Q: What does MS-PBEl give for Mn2Fe4GeGa in No. 38 (remark: doubtful: it includes the strain energy of another functional's geometry)?
A: The mixing energy relative to Mn6GeGa and Fe6GeGa in the Amm2 structure is 2.146 meV per atom.